Calculations on a 2D sheet of AgSb$_{2}$F$_{12}$ (P$\bar{1}$) (N = 2 layers) with r2SCAN+D4 yield a density of states within about 0.2 eV of the Fermi level of 0.338 states/eV per atom.
Calculations on CaPtGa$_{2}$ (Cmcm) with WC yield a density of states within about 0.2 eV of the Fermi level of 0.421 states/eV per atom.
With r2SCAN+rVV10, we obtain for a (110) slab of Co$_{2}$Cu$_{5}$ (I4/mmm) (8.8 Å thick film) a density of states within about 0.2 eV of the Fermi level of 0.505 states/eV per atom, a spin polarisation near the Fermi level of -39.40 % and a largest spin moment on one atom of 2.017 μB.
With hybrid DFT (HSE06), we obtain for a (100) slab of BaZnInGa$_{2}$ (Imm2) (11.3 Å thick film) (remark: doubtful) a density of states within about 0.2 eV of the Fermi level of 0.363 states/eV per atom.
With SOGGA, we obtain for MnRuNiAl (F$\bar{4}$3m) a density of states within about 0.2 eV of the Fermi level of 0.659 states/eV per atom, a mean Fermi velocity of 1.544 10⁵ m/s, a spin polarisation near the Fermi level of 76.79 % and a largest spin moment on one atom of 3.130 μB.
With DFT-PBEsol, we obtain for Ti$_{2}$Bi (I4/mmm) a density of states within about 0.2 eV of the Fermi level of 1.217 states/eV per atom.
Calculations on YNiCuZn (R3m) with DFT-PBEsol yield a density of states within about 0.2 eV of the Fermi level of 0.561 states/eV per atom, a mean Fermi velocity of 5.177 10⁵ m/s, a shear modulus (Hill average) of 39.50 GPa, a Young's modulus (Hill average) of 103.9 GPa, an elastic constant C11 of 182.7 GPa and an elastic constant C12 of 84.23 GPa.
Calculations on a (11$\bar{2}$0) slab of ZrNb$_{3}$C$_{3}$ (R3m) (7.9 Å thick film) with r2SCAN+SOC yield a density of states within about 0.2 eV of the Fermi level of 0.641 states/eV per atom.
Calculations on a (10$\bar{1}$0) slab of Sc$_{4}$CoPd$_{2}$Zn (R$\bar{3}$m) (4.0 Å thick film) with DFT (r2SCAN) yield a density of states within about 0.2 eV of the Fermi level of 0.846 states/eV per atom.
With DFT-PBEsol, we obtain for a (11$\bar{2}$0) slab of Ti$_{2}$Cr$_{2}$C$_{3}$N (R$\bar{3}$m) (7.3 Å thick film) a density of states within about 0.2 eV of the Fermi level of 0.556 states/eV per atom.
With r2SCAN+SOC, we obtain for a (11$\bar{2}$0) slab of Hf$_{4}$GeC$_{2}$Bi (P$\bar{6}$m2) (8.3 Å thick film) a density of states within about 0.2 eV of the Fermi level of 0.442 states/eV per atom.
Calculations on a (001)-cut slab of HfCrP (thickness ≈ 8 Å, Nb substituted for the outermost Hf) with mBEEF (remark: doubtful) yield a density of states within about 0.2 eV of the Fermi level of 0.674 states/eV per atom, a spin polarisation near the Fermi level of -20.17 % and a largest spin moment on one atom of 2.887 μB.
Calculations on Li$_{2}$RuBr$_{6}$ (P$\bar{3}$1m) with rVV10 yield a density of states within about 0.2 eV of the Fermi level of 0.581 states/eV per atom, a spin polarisation near the Fermi level of -98.46 %, a shear modulus (Hill average) of 9.05 GPa, a Young's modulus (Hill average) of 23.58 GPa, an elastic constant C11 of 44.68 GPa and an elastic constant C12 of 14.62 GPa.
Calculations on a (10$\bar{1}$0) slab of Ni$_{2}$Zn$_{2}$Ge (P$\bar{3}$m1) (13.6 Å thick film) with DFT (r2SCAN) yield a density of states within about 0.2 eV of the Fermi level of 0.441 states/eV per atom.
With DFT (r2SCAN), we obtain for a (11$\bar{2}$0) slab of NiAg$_{2}$Al$_{5}$ (R3m) (5.7 Å thick film) (remark: doubtful: the cells may differ in a second way, such as a distortion that only some of them made, so their differences needn't come from the stated change) a density of states within about 0.2 eV of the Fermi level of 0.469 states/eV per atom.
Calculations on a (110) slab of Ru$_{2}$Al$_{3}$ (I4/mmm) (8.7 Å thick film) with DFT-PBEsol yield a density of states within about 0.2 eV of the Fermi level of 0.562 states/eV per atom.
With MS1, we obtain for In$_{2}$AlAs$_{3}$ (P$\bar{3}$m1) a density of states within about 0.2 eV of the Fermi level of 0.468 states/eV per atom.
With DFT-PBEsol, we obtain for a (100) slab of Ti$_{2}$RuCoSi$_{2}$ (Pmn2$_{1}$) (5.7 Å thick film) a density of states within about 0.2 eV of the Fermi level of 0.539 states/eV per atom.
With DFT (r2SCAN), we obtain for a (11$\bar{2}$0) slab of YCo$_{2}$Zn (R3m) (8.0 Å thick film) a density of states within about 0.2 eV of the Fermi level of 0.655 states/eV per atom, a spin polarisation near the Fermi level of -19.25 % and a largest spin moment on one atom of 1.693 μB.
Calculations on a (110) slab of Nb$_{2}$Mo$_{2}$CN$_{3}$ (P2/m) (5.1 Å thick film) with HSEsol yield a density of states within about 0.2 eV of the Fermi level of 0.423 states/eV per atom.
With DFT-PBEsol, we obtain for a (010) slab of MgNiIn (Pnma) (6.4 Å thick film) (remark: doubtful) a density of states within about 0.2 eV of the Fermi level of 0.711 states/eV per atom.
Calculations on the (101) surface of Rh2Pt (I4/mmm) (10.5 Å film) with r2SCAN+SOC yield a density of states within about 0.2 eV of the Fermi level of 1.493 states/eV per atom.
Calculations on a (100) slab of TaAu$_{5}$ (C2/m) (6.0 Å thick film) with DFT (r2SCAN) yield a density of states within about 0.2 eV of the Fermi level of 0.457 states/eV per atom.
With DFT-PBEsol, we obtain for the (110) surface of Mg4Ag5Sn (P4/mmm) (7.2 Å film) a density of states within about 0.2 eV of the Fermi level of 0.423 states/eV per atom.
With DFT-PBEsol, we obtain for SrMg$_{2}$Zn$_{2}$ (I4/mmm) a density of states within about 0.2 eV of the Fermi level of 0.600 states/eV per atom.
With DFT-PBEsol, we obtain for NiV2S4 (C2/m) a density of states within about 0.2 eV of the Fermi level of 0.720 states/eV per atom.
Calculations on the (100) surface of YPd3Au4 (Immm) (4.0 Å film) with r2SCAN+SOC yield a density of states within about 0.2 eV of the Fermi level of 0.398 states/eV per atom.
Calculations on a (100) slab of SrMn$_{2}$C$_{2}$ (I4/mmm) (5.3 Å thick film) with optPBE-vdW yield a density of states within about 0.2 eV of the Fermi level of 0.715 states/eV per atom, a spin polarisation near the Fermi level of -30.85 % and a largest spin moment on one atom of 2.124 μB.
With r2SCAN+SOC, we obtain for Co$_{2}$Pt$_{3}$ (I4/mmm) a density of states within about 0.2 eV of the Fermi level of 0.772 states/eV per atom, a largest spin moment on one atom of 2.150 μB and a largest orbital moment on one atom, in size of 0.077 μB.
Calculations on ScMn$_{2}$Al$_{5}$ (I4/mmm) with DFT-PBEsol yield a density of states within about 0.2 eV of the Fermi level of 0.422 states/eV per atom, a spin polarisation near the Fermi level of -18.47 %, a shear modulus (Hill average) of 87.35 GPa, a Young's modulus (Hill average) of 208.7 GPa, an elastic constant C11 of 214.8 GPa and an elastic constant C12 of 78.63 GPa.
With DFT (r2SCAN), we obtain for the (010) surface of Mg2Y3Au3In (Amm2) (6.5 Å film) a density of states within about 0.2 eV of the Fermi level of 0.959 states/eV per atom.
With r2SCAN+rVV10, we obtain for the (11-20) surface of MoRu4Co (P-6m2) (5.4 Å film) a density of states within about 0.2 eV of the Fermi level of 1.121 states/eV per atom, a spin polarisation near the Fermi level of 5.18 % and a largest spin moment on one atom of 2.166 μB.